Calculated properties

r2SCAN+U gives F4 Li2 Mo1 (C2/m, no. 12) a net moment of 0.00 μB/atom.
r2SCAN+rVV10 gives K2Zr3O7 (P21/m) a net moment of 0.00 μB/atom.
r2SCAN+rVV10 gives Pd3Pb2Se2 (R-3m) a net moment of 0.00 μB/atom.
r2SCAN+rVV10 gives B6 Os8 Y3 (Fmmm, no. 69) a net moment of 0.00 μB/atom.